First-principles data

crystal; space group; functional; length of lattice vector a [Å]; c [Å]; mass per unit volume [g cm⁻³]; mean nearest-neighbour distance [Å]; measured
TiSi₃O₈; R3m; PBEsol; 5.380; 26.95; 1.918; 1.630; -
silver indium selenide (AgInSe₂); P3m1; PBEsol; 4.288; 6.927; 5.730; 2.578; AgInSe2 (chalcopyrite, I-42d): density = 5.81 g/cm³ (X-ray)